## gaseous WOCl4⁺, doublet, cation of: tetrachlorooxotungsten
ωB97X-D3(BJ) results
zero-point energy: 0.250 eV
lowest harmonic wavenumber: 56 cm-1
highest harmonic wavenumber: 1146 cm-1

## CuAl2 intermetallic (I4/mcm), interstitial-interstitial C–O complex, theta-phase structure, 96 sites per supercell, 2.75 Å from each other, 2 bridging host atoms, aluminum coordination 4-fold at C and 4-fold at O
PBEsol on rescaled r2SCAN geometries results
remark: not checked against measurements; may not be converged with the k-mesh
binding energy (positive if they attract): -0.019 eV